DFT results

Formula & Case & Theory & Remark & Reaction barrier referenced to the separately adsorbed reactants [eV] \\
\hline
the reaction Ru(chd)(CO)3* + O* → Ru(chd)(CO)2* + CO2* on Ru(0001) precovered with 5.0 O per nm² & 1.59 nm² cell, chd: 1,3-cyclohexadiene & optB88-vdW//rev-vdW-DF2 & the same calculation in rev-vdW-DF2 missed its lab check on clean surfaces' barriers; the barrier may be too low, as DFT didn't follow the whole path; DFT didn't follow the whole path & 1.61 \\